Calculated properties

| Formula | Space group | Case | Method | Remark | Surface formation energy [J/m²] |
|---|---|---|---|---|---|
| Ir7Y4Ge6(211) surface | #229 | - | DFT-r2SCAN | - | 1.79 |
| MgHg2CdTe4 | I-4 | (001) surface | DFT-r2SCAN | - | 0.24 |
| Pd3La2Si(10-14) surface | #166 | - | DFT-r2SCAN | perhaps lowered by a distortion | 0.94 |
| half-Heusler SnPdTi(111) surface | - | - | r2SCAN+rVV10 | - | 1.85 |
| Pd3Ge2(100) surface | #63 | - | r2SCAN+rVV10 | - | 1.41 |
| Al7Mg6(0001) surface | #166 | - | DFT-r2SCAN | - | 0.76 |
| Ba3BO3As(10-12) surface | #194 | - | DFT-r2SCAN | - | 0.68 |
| Cd3Sr4Si5(0001) surface | #194 | - | DFT-r2SCAN | - | 0.91 |